Calculated properties

- Ca2IrB (R3m), neutral Ir vacancy, 28-atom cell: r²SCAN density of states within about 0.4 eV of the Fermi energy 0.573 states/eV per atom
- Ag4Au7Pd (P-1, triclinic), neutral Va_{Au} (site 3 of 4), relative to the pure elements, supercell of 24 atoms: GGA-PBEsol E_form 1.0 eV
- ZnRhRuTi(1 1 0) surface (F-43m, cubic), 6.4 Å slab: r2SCAN+SOC surface energy per unit area 2.2 J m-2
- Al3PAs2 (Imm2): GGA-PBEsol a-axis length 3.966 Å, b lattice parameter 11.90 Å, c lattice constant 5.609 Å, theoretical density 3.284 g cm⁻³, mean nearest-neighbor separation 2.401 Å, avg. distance from P to its 4 NNs 2.381 Å
- Ti4LaCa3O12 (Pm, monoclinic), N_{O} (site 4 of 8), substitution level 1/24: r2SCAN+D3(BJ)-ATM density of states within about 0.4 eV of the Fermi energy 0.166 states/eV per atom
- NiPt4Co3(1 0 0) surface (I4/mmm, tetragonal), 3.8 Å slab: HISS net spin moment 1.2 μ_B/atom
- PtN2 (Pa-3), Bi substituting for Pt, 1 in 8: GGA-PBEsol calculated largest gap near EF 0.716 eV, calculated energy of the lowest unoccupied state relative to the highest occupied state 0.000 eV
- Pd2AgCu3 (P4/mmm), (101) surface, 11.4 Å film: r2SCAN+rVV10+SOC surface energy per unit area 2.0 J m-2
- Pd7V (I4/mmm, tetragonal): r²SCAN ΔHf -0.2 eV atom⁻¹
- ZnCu2SiSe4 (Fmm2, orthorhombic): r²SCAN strong optical absorption onset E_onset at 10 μm⁻¹ 2.061 eV, reflectance R at λ = 589 nm 28.46 %, n(589 nm) 3.201, extinction coefficient κ (λ = 589 nm) 0.501, n(193 nm) 2.367, extinction coefficient κ (λ = 193 nm) 1.780
- FePt2Au (R-3m): PBEsol+DMFT calculated Eg 0.0 eV
- RuFeIr3, (001) film, about 10 Å thick (on the ordered crystal's own axes), with Pt for the outermost Ir: GGA-PBEsol net spin moment 0.3 μ_B/atom
- CsVP2S7 (C2): GW (G0W0 from r2SCAN) calculated largest gap near EF 1.777 eV, calculated energy of the lowest unoccupied state relative to the highest occupied state 1.777 eV
- CdZn3S2Te2 (Cm), Ga substituting for Zn (site 6 of 6), 1 in 12: GGA-PBEsol substitutional energy 0.9 eV
- D022 VAl3 (I4/mmm), Mn substituting for Al (site 1 of 2), 16.7% Mn: r²SCAN a-axis length 3.817 Å, c lattice constant 8.060 Å, mean dopant–neighbour distance over the 12 closest atoms 2.744 Å, ΔV_atom/V_atom 1.646 %
- InPbCsCl6 (P312, trigonal): PET-OMat-S (machine-learned potential) ΔHf -1.6 eV atom⁻¹
- Ni4Co2FeMn (P4/mmm, tetragonal), Pt_{Co} (next to 4 Mn and 8 Ni), substitution level 1/8: MACE-MPA-0 (machine-learned potential) substitutional energy -0.7 eV
- La2Sc2Bi2P (I4/mmm), (100) surface, 12.1 Å film: HSE06 calculated Eg 0.0 eV
- CaMgSc4O8 (R3m): DD-r2SCANH calculated largest gap near EF 6.963 eV, calculated energy of the lowest unoccupied state relative to the highest occupied state 6.963 eV
- Ni2Co2Ge3Si5 (Cm, monoclinic), Fe_{Co} (next to 4 Ge and 4 Si), 16.7% Fe substitution: r²SCAN a-axis length 12.81 Å, b lattice parameter 3.847 Å, c lattice constant 6.665 Å, mean dopant–neighbour distance over the 8 closest atoms 2.347 Å, ΔV_atom/V_atom 0.072 %
- CsTlTeSe2 (C2/m), (010) surface, 10.7 Å film: GGA-PBEsol conduction band minimum below the vacuum level 3.1 eV
- CoIr4 (I4/m, tetragonal): HSE06 density of states within about 0.2 eV of the Fermi energy 0.484 states/eV per atom, spin polarisation near the Fermi level -7.61 %, maximum local spin moment 2.287 Bohr magnetons
- InAu3Pd(0 0 1) surface (Cmcm, orthorhombic), 7.9 Å slab: HSE06 (remark: doubtful: it includes the strain energy of another functional's geometry) surface energy per unit area 1.1 J m-2
- Ir3Ru3V2 (P-6m2, hexagonal), neutral Va_{Ru}, 24-site supercell: HSE06 density of states within about 0.4 eV of the Fermi energy 0.642 states/eV per atom
- AlCr2C (R3m, rhombohedral): vdW-DF-cx density of states within about 0.4 eV of the Fermi energy 0.880 states/eV per atom
- K2MgH4Cr2O10 (P-1, triclinic), Cl_{O} (site 2 of 5), substitution level 1/20: PBEsol+SOC net spin magnetisation per cell 1.001 Bohr magnetons, maximum local spin moment 0.815 Bohr magnetons, largest absolute orbital contribution to an atom's magnetic moment 0.022 Bohr magnetons
- SrBi2O6 (P-31m), V substituting for Bi, 1 in 6: r²SCAN substitutional energy -5.0 eV
- NaSbS2, thin (001)-oriented layer, t ≈ 11 Å, outermost Na atoms replaced with Li: HSE06 calculated Eg 1.0 eV
- Hf3Ge2 (P4/mbm, tetragonal), Co_{Hf} (6-fold site), 16.7% Co substitution: PBEsol+DMFT largest lasting magnetic moment of any d shell in the paramagnetic regime 0.297 Bohr magnetons, max. instantaneous d moment 1.467 Bohr magnetons
- Ni2Pt(0 1 0) surface (C2/m, monoclinic), 7.3 Å slab: r²SCAN electron work function 5.1 eV
- Pd2ScY (P4/mmm, tetragonal): r²SCAN ΔHf -0.9 eV atom⁻¹
- AuFe2Zr3, thin (101)-oriented layer, thickness: approx. 9 Å, indexing: ordered cell, substitution: Co for outermost Fe: HSE06 (remark: doubtful) electron work function 3.8 eV